Compound; Case; Functional; Remark; Out-of-plane electric field in the film (negative if it opposes the polarization) [MV/cm]
a shorted capacitor of polar (Pca21) Hf0.5Zr0.5O2 (001) between RuAl(110) electrodes; 8 cation planes thick, ordered alloy, CsCl-type RuAl strained to fit the film, abrupt single-domain model, polarization counted from cubic fluorite, with 1/2 O removed and 1/2 N added for each outermost cation at its top interface, polarized away from the top interface; r2SCAN+rVV10; not checked against measurements; 0.0